Relaxed structures from a DFT study of these cases:
- an O vacancy with added 2 H near the interface of SiO2 on relaxed Si0.25Ge0.75(001)
- an O vacancy near the interface of SiO2 on relaxed Si0.25Ge0.75(001)

They can include metastable forms and reference structures, such as a clean host or a free molecule. Learned potentials proposed many of the starting structures, and made any amorphous part.

A periodic cell (Ge70H6O71Si66), relaxed in r2SCAN:
213
Lattice="11.2212 0 0 0 11.2212 0 0.0683 0.5976 30.4881" pbc="T T T"
O 10.611 5.469 0.077
O 11.112 0.376 0.339
Ge 1.651 7.412 0.45
O 3.515 11.166 0.435
Ge 6.643 1.154 0.51
O 5.276 9.305 0.555
Si 4.773 4.768 0.717
Si 6.635 6.363 0.698
Si 10.06 10.415 0.792
Si 0.915 1.55 0.875
Si 9.61 4.473 0.881
Si 5.865 8.343 1.742
Si 2.727 0.411 1.827
Ge 2.89 5.803 1.848
Ge 0.092 8.668 1.913
Ge 8.331 0.188 2.04
Ge 5.678 2.926 1.955
Ge 10.985 3.049 2.189
Ge 8.298 5.77 2.287
Ge 4.176 1.6 3.337
Ge 1.456 4.411 3.336
Ge 4.297 7.229 3.288
Ge 7.057 9.802 3.325
Ge 1.579 10.027 3.296
Ge 9.872 7.282 3.387
Ge 9.683 1.574 3.565
Ge 7.042 4.196 3.583
Si 2.929 8.627 4.727
Ge 5.605 11.305 4.684
Ge 0.056 0.132 4.753
Si 2.846 3.016 4.757
Ge 5.594 5.737 4.793
Ge 0.047 5.808 4.764
Si 8.508 8.613 4.818
Si 8.443 2.952 5.013
Ge 1.467 1.598 6.131
Ge 1.5 7.235 6.116
Ge 7.1 7.167 6.136
Si 4.257 9.971 6.145
Ge 7.008 1.491 6.197
Si 4.206 4.362 6.176
Si 9.895 4.395 6.195
Si 9.887 9.976 6.174
Ge 2.892 0.167 7.539
Ge 5.679 8.603 7.525
Ge 0.073 3.004 7.558
Ge 5.622 2.968 7.563
Ge 2.863 5.79 7.552
Ge 8.511 5.779 7.577
Ge 0.076 8.607 7.563
Ge 8.502 11.357 7.572
Ge 4.255 1.579 9.017
Ge 9.895 1.589 8.973
Ge 7.111 4.34 8.975
Ge 1.493 4.374 8.994
Ge 4.283 7.205 8.962
Ge 9.898 7.202 9.009
Ge 1.513 9.982 8.996
Ge 7.107 9.956 8.989
Si 2.905 3.017 10.386
Si 8.542 2.984 10.371
Ge 0.078 5.758 10.413
Ge 5.688 5.774 10.359
Si 2.934 8.599 10.382
Si 8.507 8.606 10.383
Ge 0.093 11.403 10.392
Ge 5.708 11.383 10.402
Si 4.292 4.388 11.736
Si 9.889 9.989 11.716
Ge 1.532 1.633 11.783
Ge 7.17 1.606 11.775
Si 9.903 4.336 11.77
Ge 1.556 7.174 11.769
Ge 7.118 7.195 11.758
Si 4.317 9.964 11.756
Ge 5.731 3.069 13.111
Ge 8.521 5.74 13.129
Ge 0.057 8.59 13.06
Ge 2.985 11.41 13.126
Ge 0.115 3.031 13.219
Ge 2.967 5.742 13.215
Ge 5.697 8.593 13.188
Ge 8.59 11.387 13.177
Ge 1.484 9.994 14.416
Ge 4.434 1.62 14.537
Ge 9.956 7.124 14.505
Ge 9.949 1.617 14.643
Ge 7.083 4.448 14.625
Ge 7.202 9.941 14.574
Ge 1.579 4.361 14.707
Ge 4.318 7.191 14.674
Si 8.508 3.05 15.935
Si 8.614 8.517 15.91
Si 2.824 8.646 15.873
Si 3.013 2.883 16.025
Ge 0.209 11.393 15.997
Ge 5.872 11.415 15.959
Ge 0.182 5.889 16.062
Ge 5.786 5.902 16.188
Ge 3.918 10.405 17.01
Si 10.424 9.513 17.061
Si 2.2 0.888 17.154
Si 1.026 7.902 17.207
Si 7.308 1.584 17.325
Ge 9.856 4.467 17.333
Si 4.385 4.311 17.359
Si 7.401 7.256 17.528
H 10.735 3.441 18.076
O 8.539 0.834 18.172
O 3.333 5.117 18.393
O 6.69 8.392 18.548
H 4.14 10.027 18.468
Si 5.703 2.762 18.6
O 9.905 9.794 18.652
O 2.079 0.821 18.818
Si 8.665 5.813 18.944
O 1.309 7.827 18.879
O 4.532 1.801 19.253
H 9.896 8.06 19.274
Si 9.053 11.038 19.316
O 10.095 7.102 19.415
O 0.865 5.323 19.46
Si 2.365 4.705 19.625
Si 3.009 1.717 19.798
O 2.242 3.129 19.756
O 6.577 3.437 19.798
Si 0.487 6.837 19.853
Si 6.723 9.14 19.979
O 7.726 10.409 19.988
O 10.02 0.55 20.402
O 5.249 9.671 20.428
O 2.914 5.261 21.025
O 5.535 5.497 21.01
H 8.537 4.985 21.086
Si 6.525 4.218 21.209
O 7.242 8.134 21.154
O 3.103 1.211 21.316
O 3.952 7.589 21.33
O 0.636 7.05 21.432
Si 4.167 6.03 21.671
Si 4.42 9.084 21.703
O 8.009 4.525 21.777
Si 10.516 11.413 21.913
O 3.117 9.94 22.073
O 10.008 9.889 22.129
O 0.892 11.428 22.182
O 5.856 3.263 22.323
Si 2.496 11.405 22.393
Si 6.9 8.171 22.745
O 5.498 8.987 22.933
O 9.811 1.184 22.964
Si 0.391 6.713 23.005
O 10.916 5.284 23.306
O 4.097 5.773 23.263
O 6.754 6.663 23.265
O 10.514 7.749 23.527
Si 9.667 9.094 23.491
O 8.075 8.878 23.581
O 1.771 6.828 23.831
O 2.962 0.58 23.889
Si 6.245 3.01 23.865
O 7.542 2.063 23.985
Si 9.114 1.886 24.241
O 5.02 2.181 24.446
O 9.764 3.319 24.491
Si 3.104 6.169 24.476
Si 10.025 4.885 24.613
O 6.429 4.421 24.654
Si 7.07 5.91 24.662
O 8.67 5.752 24.798
O 10.133 9.908 24.764
Si 3.88 1.25 25.047
O 2.794 4.827 25.313
O 3.824 7.255 25.432
O 9.343 1.006 25.585
O 6.428 6.879 25.815
O 2.943 2.252 25.905
O 10.898 5.138 25.951
Si 10.153 10.9 26.002
O 4.594 11.391 26.02
O 0.5 11.189 26.284
Si 3.148 3.753 26.463
Si 5.044 7.448 26.487
O 5.024 8.997 26.977
O 4.626 3.992 27.083
O 9.504 10.176 27.304
Si 4.358 10.445 27.316
Si 10.675 5.096 27.545
O 2.748 10.388 27.498
O 2.164 3.924 27.713
Si 1.336 11.137 27.669
O 4.821 6.53 27.802
O 9.165 5.572 27.912
O 10.918 3.59 28.146
O 1.418 1.429 28.182
Si 5.173 5.002 28.223
O 0.502 6.161 28.193
O 6.76 4.697 28.316
Si 1.16 2.975 28.529
Si 10.18 9.731 28.708
O 0.502 10.233 28.718
O 4.966 11.063 28.703
Si 8.019 5.401 29.036
O 10.23 8.146 28.974
Si 0.133 7.071 29.49
H 7.395 2.29 29.747
O 4.507 4.796 29.683
O 7.471 6.803 29.695
O 9.395 10.457 29.918
O 1.462 3.085 30.105
O 8.636 4.467 30.232
Si 5.04 11.323 30.324
H 2.726 9.017 30.384

A periodic cell (Ge70H6O71Si66), relaxed in r2SCAN:
213
Lattice="11.2212 0 0 0 11.2212 0 0.0683 0.5976 30.4881" pbc="T T T"
O 10.55 5.573 0.077
O 11.146 0.339 0.352
O 3.572 11.135 0.441
Ge 6.677 1.185 0.509
Ge 1.662 7.427 0.477
O 5.367 9.304 0.468
Si 4.793 4.818 0.719
Si 6.678 6.385 0.721
Si 0.979 1.501 0.842
Si 10.093 10.394 0.838
Si 9.63 4.502 0.889
Si 5.883 8.374 1.722
Si 2.768 0.378 1.831
Ge 5.672 2.943 1.938
Ge 2.902 5.821 1.866
Ge 8.347 0.201 2.037
Ge 0.102 8.656 1.961
Ge 11.046 3.053 2.117
Ge 8.309 5.759 2.321
Ge 4.177 1.609 3.334
Ge 1.456 4.419 3.334
Ge 4.297 7.267 3.282
Ge 7.049 9.829 3.32
Ge 1.586 10.029 3.319
Ge 9.861 7.281 3.417
Ge 9.708 1.609 3.526
Ge 7.014 4.2 3.592
Ge 0.037 0.144 4.746
Ge 5.591 0.092 4.69
Si 2.916 8.626 4.747
Si 2.827 3.014 4.753
Ge 0.03 5.797 4.777
Ge 5.566 5.751 4.79
Si 8.477 8.622 4.82
Si 8.434 2.95 4.996
Ge 1.435 1.605 6.129
Ge 1.471 7.231 6.127
Ge 7.061 7.178 6.135
Ge 6.994 1.494 6.194
Si 4.171 4.37 6.173
Si 9.859 4.393 6.201
Si 4.231 9.98 6.152
Si 9.853 9.988 6.169
Ge 2.845 0.165 7.536
Ge 5.631 8.598 7.531
Ge 0.026 2.993 7.564
Ge 5.582 2.967 7.553
Ge 2.816 5.778 7.565
Ge 8.457 5.78 7.571
Ge 0.024 8.604 7.559
Ge 8.46 11.349 7.582
Ge 4.198 1.581 9.009
Ge 9.838 1.586 8.986
Ge 1.431 4.366 9.005
Ge 7.043 4.354 8.969
Ge 4.221 7.206 8.97
Ge 9.828 7.205 9.005
Ge 7.047 9.948 8.994
Ge 1.454 9.984 8.99
Si 2.837 2.999 10.396
Si 8.461 2.991 10.357
Ge 11.21 5.747 10.404
Ge 5.606 5.766 10.372
Si 2.85 8.593 10.382
Si 8.426 8.588 10.396
Ge 0.028 11.387 10.401
Ge 5.628 11.37 10.394
Ge 7.069 1.619 11.742
Si 9.81 9.975 11.718
Ge 1.458 1.616 11.8
Si 9.803 4.338 11.771
Si 4.202 4.377 11.754
Ge 1.45 7.166 11.752
Ge 7.019 7.185 11.782
Si 4.227 9.96 11.76
Ge 5.646 3.052 13.128
Ge 11.166 8.548 13.077
Ge 8.485 11.409 13.118
Ge 11.227 3.02 13.208
Ge 2.837 5.738 13.199
Ge 8.401 5.707 13.156
Ge 5.571 8.575 13.204
Ge 2.897 11.387 13.158
Ge 1.38 9.95 14.421
Ge 9.791 7.12 14.544
Ge 7.119 9.965 14.504
Ge 4.326 1.631 14.569
Ge 9.843 1.591 14.619
Ge 1.445 4.353 14.707
Ge 6.963 4.427 14.683
Ge 4.178 7.139 14.679
Si 8.393 2.98 15.947
Si 8.405 8.51 15.916
Si 2.676 8.586 15.911
Si 2.856 2.867 16.037
Ge 0.071 11.337 15.956
Ge 5.767 11.367 15.956
Ge 11.243 5.862 16.083
Ge 5.662 5.926 16.227
Ge 3.818 10.338 17.019
Si 2.042 0.837 17.115
Si 6.338 8.187 17.114
Si 10.225 9.507 17.069
Si 0.798 7.879 17.219
Si 7.197 1.542 17.35
Ge 9.896 4.223 17.389
Si 4.239 4.303 17.357
H 10.871 3.22 18.027
O 8.416 0.924 18.32
Si 5.505 2.666 18.536
O 3.221 5.061 18.482
H 7.731 6.272 18.538
H 4.02 10.024 18.505
O 9.837 9.905 18.646
O 6.787 8.394 18.724
O 1.83 0.811 18.782
O 0.96 7.754 18.908
O 4.323 1.628 19.024
Si 8.746 5.397 19.132
Si 9.037 11.103 19.387
Si 2.874 1.593 19.734
O 0.831 5.255 19.71
Si 2.342 4.625 19.761
O 9.861 6.656 19.815
O 2.205 3.05 19.902
O 6.201 3.166 19.927
Si 0.373 6.76 20.001
Si 6.798 9.174 20.109
H 9.338 7.363 20.245
O 7.768 10.457 20.164
O 10.058 0.588 20.459
O 8.144 4.788 20.519
O 5.328 9.664 20.609
Si 6.685 4.232 21.009
O 2.966 5.171 21.141
O 5.594 5.428 21.055
O 3.11 0.989 21.202
O 7.381 8.073 21.194
O 4.004 7.519 21.317
O 0.568 7.242 21.512
Si 4.23 5.972 21.715
Si 4.482 8.98 21.811
Si 10.558 11.419 21.957
O 9.943 9.933 22.195
O 3.192 9.825 22.252
O 0.935 11.313 22.251
O 6.833 3.487 22.416
Si 2.552 11.314 22.41
Si 6.999 7.979 22.773
O 9.934 1.241 23.017
O 5.577 8.74 23.014
Si 0.507 6.964 23.119
O 6.926 6.435 23.223
O 4.23 5.785 23.323
O 11 5.559 23.412
O 8.173 8.627 23.638
Si 9.67 9.184 23.595
O 3.081 0.65 23.834
O 1.97 7.003 23.768
O 10.818 8.088 23.808
Si 6.579 3.022 23.939
O 5.191 2.221 24.087
O 7.732 1.966 24.344
Si 9.347 1.974 24.329
O 9.809 3.498 24.252
Si 3.224 6.288 24.493
Si 10.135 5 24.664
Si 7.19 5.888 24.735
O 6.609 4.376 24.848
O 9.725 10.205 24.797
Si 4.071 1.379 24.895
O 8.79 5.855 24.924
O 2.771 5.008 25.348
O 3.942 7.372 25.443
O 9.876 1.328 25.721
O 3.177 2.439 25.713
O 6.519 6.954 25.762
O 10.992 5.056 26.021
Si 10.276 11.015 26.04
O 4.755 11.576 25.962
O 0.662 10.854 26.153
Si 3.209 3.882 26.417
Si 5.181 7.583 26.47
O 5.229 9.153 26.876
O 4.656 4.207 27.051
Si 4.526 10.581 27.239
O 2.923 10.419 27.414
O 9.61 10.385 27.372
O 2.194 3.872 27.648
Si 10.738 5.061 27.614
Si 1.459 11.05 27.557
O 4.97 6.714 27.818
O 1.39 1.398 27.889
O 9.229 5.568 27.939
O 10.962 3.558 28.215
Si 5.229 5.159 28.223
O 6.796 4.772 28.319
O 0.573 6.117 28.255
Si 1.21 2.892 28.449
Si 10.306 9.783 28.708
O 0.65 10.241 28.701
O 5.066 11.175 28.662
O 10.335 8.18 28.84
Si 8.068 5.435 29.059
Si 0.167 7.101 29.487
H 7.42 2.322 29.742
O 4.517 4.935 29.654
O 7.533 6.838 29.721
O 9.495 10.405 29.95
O 1.603 2.884 30.005
O 8.657 4.479 30.247
Si 5.105 11.351 30.303
H 2.737 9.041 30.426

A periodic cell (Ge70H6O71Si66), relaxed in r2SCAN:
213
Lattice="11.2212 0 0 0 11.2212 0 0.0683 0.5976 30.4881" pbc="T T T"
O 10.561 5.558 0.079
O 11.153 0.35 0.35
O 3.564 11.142 0.444
Ge 6.674 1.19 0.518
Ge 1.666 7.43 0.486
O 5.36 9.308 0.468
Si 4.79 4.814 0.737
Si 6.669 6.388 0.728
Si 10.093 10.407 0.83
Si 0.976 1.512 0.862
Si 9.627 4.5 0.893
Si 5.876 8.377 1.723
Si 2.764 0.381 1.84
Ge 2.898 5.819 1.874
Ge 8.347 0.202 2.04
Ge 5.672 2.942 1.953
Ge 0.097 8.661 1.957
Ge 11.033 3.053 2.135
Ge 8.306 5.76 2.321
Ge 4.177 1.605 3.342
Ge 1.453 4.417 3.341
Ge 4.296 7.265 3.286
Ge 7.049 9.826 3.32
Ge 1.583 10.027 3.32
Ge 9.862 7.281 3.416
Ge 9.703 1.602 3.538
Ge 7.019 4.199 3.598
Si 2.913 8.621 4.748
Ge 5.592 11.308 4.694
Ge 0.037 0.138 4.75
Si 2.825 3.009 4.758
Ge 5.567 5.747 4.792
Ge 0.028 5.796 4.78
Si 8.476 8.617 4.82
Si 8.433 2.945 5.005
Ge 1.436 1.597 6.132
Ge 1.472 7.226 6.129
Ge 7.063 7.171 6.136
Ge 6.993 1.487 6.2
Si 4.172 4.363 6.173
Si 9.861 4.387 6.204
Si 4.232 9.972 6.152
Si 9.854 9.98 6.17
Ge 2.846 0.155 7.537
Ge 5.632 8.588 7.531
Ge 0.028 2.984 7.565
Ge 5.581 2.96 7.555
Ge 2.818 5.769 7.564
Ge 8.458 5.772 7.571
Ge 0.025 8.595 7.561
Ge 8.461 11.339 7.583
Ge 4.201 1.567 9.008
Ge 9.841 1.575 8.985
Ge 7.045 4.344 8.97
Ge 1.438 4.353 9.002
Ge 4.224 7.193 8.97
Ge 9.832 7.192 9.005
Ge 7.052 9.934 8.992
Ge 1.456 9.972 8.99
Si 2.841 2.982 10.392
Si 8.463 2.978 10.355
Ge 11.215 5.732 10.398
Ge 5.611 5.756 10.373
Si 2.852 8.577 10.381
Si 8.43 8.573 10.396
Ge 0.029 11.373 10.399
Ge 5.634 11.355 10.389
Ge 7.077 1.598 11.739
Si 4.209 4.36 11.747
Ge 1.449 7.15 11.75
Si 9.813 9.958 11.717
Ge 1.461 1.599 11.794
Si 9.811 4.323 11.763
Ge 7.027 7.171 11.787
Si 4.236 9.942 11.751
Ge 5.653 3.032 13.118
Ge 11.164 8.528 13.078
Ge 2.898 11.361 13.143
Ge 8.493 11.389 13.121
Ge 11.228 3.001 13.199
Ge 2.838 5.715 13.187
Ge 8.419 5.693 13.151
Ge 5.582 8.569 13.206
Ge 1.393 9.922 14.415
Ge 4.322 1.607 14.545
Ge 7.129 9.956 14.523
Ge 9.857 1.567 14.618
Ge 9.797 7.102 14.557
Ge 1.434 4.341 14.693
Ge 6.999 4.384 14.665
Ge 4.184 7.117 14.655
Si 2.679 8.547 15.902
Si 8.412 8.493 15.94
Ge 0.083 11.305 15.949
Si 2.837 2.831 15.998
Si 8.433 2.959 15.96
Ge 5.764 11.375 15.955
Ge 11.242 5.831 16.091
Ge 5.692 5.89 16.168
Ge 3.83 10.301 16.997
Si 2.054 0.8 17.109
Si 6.305 8.152 17.069
Si 10.255 9.473 17.076
Si 4.251 4.277 17.249
Si 0.819 7.835 17.24
Si 7.205 1.541 17.359
Ge 9.881 4.227 17.418
H 10.883 3.216 18.007
O 8.318 0.841 18.385
O 3.282 5.093 18.371
Si 5.497 2.685 18.482
H 4.024 9.99 18.485
H 7.762 6.277 18.62
O 9.888 9.919 18.639
O 6.619 8.362 18.721
O 1.881 0.778 18.787
O 1.012 7.697 18.904
O 4.402 1.562 18.982
Si 8.876 5.502 19.189
Si 9.028 11.038 19.408
Si 2.952 1.572 19.695
Si 2.45 4.623 19.663
O 0.965 5.223 19.721
O 2.333 3.049 19.803
O 9.96 6.559 19.815
O 5.988 3.355 19.919
Si 0.344 6.696 19.978
Si 6.71 9.14 20.093
O 7.827 10.283 20.224
O 10.006 0.61 20.458
O 8.195 4.734 20.514
O 5.294 9.758 20.632
Si 6.745 4.247 20.97
O 3.225 5.094 21.014
H 6.356 6.558 20.972
O 5.785 5.704 21.051
O 3.193 1.032 21.192
O 7.052 7.925 21.2
O 4.017 7.597 21.357
O 0.698 7.153 21.494
Si 4.233 6.061 21.727
Si 4.444 9.093 21.842
Si 10.57 11.479 21.938
O 10.1 9.95 22.172
O 0.95 11.509 22.215
O 3.119 9.885 22.253
O 6.688 3.601 22.418
Si 2.554 11.411 22.396
Si 6.91 8.082 22.835
O 9.88 1.245 23.011
Si 0.532 6.904 23.076
O 5.516 8.89 23.079
O 4.228 5.78 23.301
O 6.842 6.563 23.347
O 11.061 5.485 23.415
O 8.173 8.776 23.476
Si 9.727 9.179 23.525
O 10.766 7.987 23.734
O 3.09 0.705 23.832
O 1.974 6.995 23.801
Si 6.529 3.097 23.954
O 5.142 2.317 24.146
O 7.676 2.013 24.269
Si 9.29 1.976 24.319
O 9.776 3.494 24.299
Si 3.233 6.279 24.506
Si 10.153 4.997 24.662
Si 7.214 5.948 24.808
O 9.802 10.127 24.783
Si 4.055 1.407 24.928
O 6.626 4.436 24.877
O 8.82 5.896 24.879
O 2.8 4.985 25.345
O 4.007 7.342 25.431
O 9.755 1.277 25.703
O 3.14 2.418 25.783
O 6.583 6.989 25.884
O 10.988 5.062 26.03
Si 10.254 10.994 26.026
O 4.763 11.582 25.958
O 0.645 10.937 26.158
Si 3.2 3.878 26.451
Si 5.19 7.587 26.519
O 5.199 9.16 26.904
O 4.654 4.194 27.072
Si 4.511 10.602 27.248
O 9.597 10.344 27.353
O 2.906 10.463 27.402
Si 10.728 5.082 27.623
Si 1.442 11.093 27.566
O 2.181 3.909 27.675
O 4.933 6.706 27.848
O 1.383 1.429 27.938
O 9.215 5.585 27.933
O 10.951 3.584 28.236
Si 5.219 5.151 28.247
O 0.564 6.143 28.25
O 6.791 4.782 28.322
Si 1.201 2.926 28.485
Si 10.295 9.785 28.707
O 0.637 10.248 28.685
O 5.054 11.193 28.667
O 10.322 8.186 28.875
Si 8.062 5.446 29.063
Si 0.167 7.108 29.502
H 7.413 2.327 29.747
O 4.514 4.912 29.675
O 7.523 6.847 29.725
O 9.489 10.437 29.934
O 1.596 2.926 30.038
O 8.655 4.487 30.243
Si 5.099 11.36 30.313
H 2.738 9.041 30.427

A periodic cell (Ge70H6O71Si66, charge +2), relaxed in HSE06:
213
Lattice="11.2212 0 0 0 11.2212 0 0.0683 0.5976 30.4881" pbc="T T T"
O 10.591 5.545 0.093
O 11.169 0.295 0.377
Ge 6.704 1.151 0.494
Ge 1.696 7.407 0.496
O 5.396 9.28 0.466
O 3.604 11.106 0.454
Si 4.824 4.819 0.723
Si 6.706 6.372 0.746
Si 0.996 1.47 0.815
Si 10.114 10.356 0.847
Si 9.652 4.483 0.885
Si 5.905 8.359 1.724
Si 2.789 0.365 1.822
Ge 5.698 2.917 1.915
Ge 2.932 5.799 1.881
Ge 8.366 0.172 2.038
Ge 0.13 8.626 1.974
Ge 11.073 3.025 2.107
Ge 8.342 5.737 2.333
Ge 4.205 1.591 3.328
Ge 1.485 4.385 3.334
Ge 4.326 7.249 3.29
Ge 7.078 9.799 3.328
Ge 1.615 10.011 3.319
Ge 9.894 7.254 3.429
Ge 9.737 1.58 3.519
Ge 7.041 4.166 3.581
Ge 0.067 0.117 4.742
Si 2.948 8.607 4.747
Ge 5.615 11.285 4.682
Si 2.859 2.986 4.756
Ge 5.601 5.722 4.784
Ge 0.06 5.761 4.778
Si 8.508 8.591 4.831
Si 8.465 2.921 4.989
Ge 1.47 1.57 6.132
Ge 7.096 7.138 6.143
Ge 1.507 7.2 6.118
Ge 7.027 1.46 6.182
Si 4.209 4.34 6.169
Si 9.891 4.357 6.201
Si 4.265 9.952 6.157
Si 9.891 9.958 6.168
Ge 5.621 2.931 7.544
Ge 5.667 8.566 7.533
Ge 2.88 11.352 7.545
Ge 0.06 2.958 7.562
Ge 2.854 5.748 7.556
Ge 8.496 5.737 7.582
Ge 0.064 8.569 7.553
Ge 8.496 11.32 7.572
Ge 4.242 1.55 9.009
Ge 9.876 1.547 8.985
Ge 1.473 4.332 8.995
Ge 7.084 4.295 8.98
Ge 4.256 7.168 8.969
Ge 9.877 7.169 9.005
Ge 1.492 9.939 8.997
Ge 7.094 9.918 8.988
Si 8.506 2.934 10.38
Si 2.874 2.966 10.389
Ge 0.042 5.711 10.406
Ge 5.641 5.717 10.363
Si 2.896 8.551 10.393
Si 8.475 8.557 10.386
Ge 0.059 11.343 10.4
Ge 5.677 11.336 10.393
Ge 7.066 7.144 11.746
Si 9.85 9.927 11.728
Ge 7.129 1.546 11.784
Ge 1.498 1.575 11.782
Si 4.238 4.337 11.753
Si 9.858 4.296 11.766
Ge 1.505 7.119 11.776
Si 4.28 9.924 11.751
Ge 5.671 3.001 13.119
Ge 8.46 5.696 13.124
Ge 11.225 8.523 13.082
Ge 2.943 11.349 13.133
Ge 0.054 2.972 13.198
Ge 2.886 5.674 13.235
Ge 5.634 8.527 13.175
Ge 8.538 11.313 13.187
Ge 1.445 9.925 14.416
Ge 9.88 7.052 14.534
Ge 4.369 1.569 14.559
Ge 9.903 1.553 14.627
Ge 7.035 4.388 14.621
Ge 7.128 9.857 14.574
Ge 1.476 4.284 14.724
Ge 4.222 7.157 14.667
Si 8.418 2.941 15.927
Si 2.704 8.548 15.916
Si 8.566 8.48 15.948
Si 2.917 2.82 16.04
Ge 0.157 11.319 15.96
Ge 5.802 11.327 15.957
Ge 0.065 5.801 16.113
Ge 5.641 5.802 16.165
Ge 3.819 10.335 16.997
Si 10.364 9.496 17.107
Si 2.106 0.833 17.169
Si 7.215 1.509 17.32
Si 0.87 7.815 17.254
Ge 9.793 4.249 17.39
Si 4.235 4.261 17.399
Si 7.281 7.143 17.453
H 5.604 8.792 18.179
O 8.413 0.899 18.301
H 10.643 3.31 18.257
Si 5.582 2.687 18.514
O 3.244 5.048 18.497
H 4.117 9.909 18.459
O 6.427 8.429 18.576
O 9.933 9.951 18.639
O 1.981 0.799 18.827
Si 8.732 5.824 18.875
O 1.038 7.698 18.91
O 4.457 1.714 19.201
Si 9.065 11.097 19.362
O 0.778 5.219 19.594
O 9.862 6.726 19.63
O 6.495 3.356 19.711
Si 2.28 4.643 19.739
Si 2.957 1.638 19.807
O 2.228 3.064 19.889
Si 0.255 6.719 19.927
O 7.763 10.349 20.018
Si 6.699 9.189 20.101
O 9.989 0.618 20.472
O 7.958 5.266 20.475
O 5.251 9.714 20.559
Si 6.575 4.322 20.957
O 5.389 5.38 21.002
O 2.811 5.228 21.141
H 8.142 5.974 21.117
O 7.185 7.997 21.073
O 3.944 7.556 21.229
O 3.15 1.056 21.279
O 0.504 7.129 21.456
Si 4.073 6.019 21.703
Si 4.391 9.005 21.771
Si 10.542 11.464 21.966
O 3.123 9.857 22.211
O 9.961 9.976 22.187
O 0.924 11.4 22.209
O 6.821 3.522 22.301
Si 2.524 11.359 22.436
Si 6.908 7.987 22.7
O 5.499 8.748 22.948
O 9.927 1.272 23.03
O 6.933 6.427 23.1
Si 0.418 6.897 23.055
O 4.15 5.881 23.298
O 10.918 5.493 23.375
O 8.095 8.696 23.457
Si 9.623 9.173 23.537
O 10.695 8.009 23.712
Si 6.535 3.025 23.841
O 1.862 6.983 23.752
O 3.055 0.627 23.873
O 5.167 2.195 23.959
O 7.697 1.996 24.24
Si 9.306 1.958 24.353
O 9.806 3.465 24.381
Si 3.132 6.326 24.497
O 6.52 4.391 24.718
Si 10.094 4.998 24.68
Si 7.131 5.889 24.65
O 9.653 10.102 24.804
Si 4.084 1.393 24.872
O 8.717 5.826 24.873
O 2.755 5.025 25.342
O 3.85 7.417 25.434
O 6.427 6.99 25.601
O 9.735 1.231 25.726
O 3.23 2.489 25.667
O 4.791 11.624 25.948
O 10.963 5.172 26.009
Si 10.2 10.936 26.036
O 0.591 10.83 26.108
Si 3.224 3.91 26.411
Si 5.135 7.616 26.408
O 5.206 9.182 26.802
O 4.663 4.256 27.041
Si 4.513 10.606 27.202
O 2.905 10.466 27.318
O 9.576 10.301 27.379
Si 1.425 11.051 27.487
O 2.212 3.853 27.634
Si 10.745 5.096 27.607
O 1.343 1.401 27.797
O 5.014 6.749 27.759
O 9.244 5.598 27.953
O 10.964 3.572 28.143
Si 5.253 5.204 28.207
O 6.814 4.799 28.304
O 0.604 6.107 28.267
Si 1.194 2.879 28.397
O 5.04 11.143 28.649
Si 10.32 9.752 28.71
O 0.652 10.24 28.652
O 10.373 8.157 28.873
Si 8.082 5.445 29.066
Si 0.202 7.078 29.508
O 4.547 5.008 29.641
H 7.465 2.298 29.739
O 7.543 6.835 29.746
O 1.573 2.833 29.954
O 9.523 10.379 29.956
O 8.673 4.478 30.242
Si 5.12 11.318 30.29
H 2.769 9.029 30.457
